DFT results

Crystal & Symmetry & Theory & DOS within ~0.2 eV of E$_{F}$ [states/eV per atom] \\
\hline
NbRe$_{4}$ & I4/mmm, no. 139 & r²SCAN+SOC & 0.852 \\